First-principles data

r2SCAN+rVV10 run on SnSSe (Se-Sn-S from the bottom) on SnS₂ at an upper-layer sliding of 5/12 of the long cell diagonal from AbC CaB stacking, sites lettered from the bottom, anions in capitals, strained to a common lattice, AbC AbC is at 1/3 (remark: not checked against measurements) finished: stacking energy relative to AbC AbC = 9.92 meV per unit cell, interlayer distance between facing atomic planes = 3.200 Å, ΔV (top vacuum − bottom vacuum) = -251.4 mV
HSE06-D3(BJ) on r2SCAN+rVV10 geometries run on parallel bilayer of CdI2-type ZnBr2 on SnS2 midway between AbC AbC and AbC BcA stacking, sites lettered from the bottom, anions in capitals, strained to a common lattice (remark: not checked against measurements; sensitive to the layer spacing, which this method didn't relax) finished: stacking energy relative to AbC AbC = 19.36 meV per unit cell
optB86b-vdW run on SnSSe (Se-Sn-S from the bottom) on SnSe₂ bilayer in AbC BcA stacking, sites lettered from the bottom, anions in capitals, strained to a common lattice (remark: not checked against measurements; sensitive to the choice of valence shells) finished: stacking energy relative to AbC AbC = 27.63 meV per unit cell, interlayer distance between facing atomic planes = 3.136 Å
rev-vdW-DF2 run on bilayer of SnSSe (Se-Sn-S from the bottom) on HfSe₂ in AbC CaB stacking, sites lettered from the bottom, anions in capitals, strained to a common lattice (remark: not checked against measurements; sensitive to the choice of valence shells) finished: stacking energy relative to AbC AbC = 82.06 meV per unit cell, interlayer distance between facing atomic planes = 3.665 Å
rev-vdW-DF2 run on ZrSe₂/CdCl₂ heterostructure (ZrSe₂ bottom, CdCl₂ top), layers parallel, midway between AbC AbC and AbC BcA stacking, sites lettered from the bottom, anions in capitals, strained to a common lattice (remark: not checked against measurements; sensitive to the choice of valence shells) finished: stacking energy relative to AbC AbC = 18.66 meV per unit cell, interlayer distance between facing atomic planes = 3.166 Å
DFT-LDA run on SnSSe (S-Sn-Se from the bottom) on ZrS₂ bilayer with the top layer displaced halfway from the AbC AbC toward the AbC BcA stacking, sites lettered from the bottom, anions in capitals, strained to a common lattice (remark: not checked against measurements) finished: stacking energy relative to AbC AbC = 28.82 meV per unit cell, interlayer distance between facing atomic planes = 2.919 Å, ΔV (top vacuum − bottom vacuum) = 274.0 mV
HSE06-D3(BJ) on r2SCAN+rVV10 geometries run on a bilayer of PtSSe (Se-Pt-S from the bottom) on PtSe2 midway between AbC AbC and AbC BcA stacking, sites lettered from the bottom, anions in capitals, strained to a common lattice (remark: not checked against measurements; sensitive to the layer spacing, which this method didn't relax) finished: stacking energy relative to AbC AbC = 62.56 meV per unit cell
rev-vdW-DF2 run on ZnBr₂ (CdI₂ type) on SnSe₂ as a parallel bilayer in the laterally shifted AbC BcA stacking, sites lettered from the bottom, anions in capitals, strained to a common lattice (remark: not checked against measurements; sensitive to the choice of valence shells) finished: stacking energy relative to AbC AbC = 8.78 meV per unit cell, interlayer distance between facing atomic planes = 3.236 Å